Computed values

crystal  case  method  remark  result
Ga dangling bond (backed by three N) with added O near the interface of SiO2 on the polar faces of GaN  0.6 Å into the GaN from interface 1, the Ga face, (0001), of GaN against SiO2  r²SCAN  one site in one model; shallow levels aren't counted; a lower structure may be missing; the passivant also bonds to other atoms; a nearby site is lower; a lower state of another sort isn't counted  thermodynamically stable charge state for EF at the GaN valence band maximum 1 e; lowest-energy charge state with the Fermi level at the GaN CBM -1 e
added Hf atom in a-Ru50Ta50  relaxed from the largest voids, mean over sites  PBEsol on r²SCAN geometries  not checked against measurements; a learned potential made the glass; some hops end in hardly any well  dissolution energy at the saddle point of the lowest-barrier hop, relative to bulk Hf 1.94 eV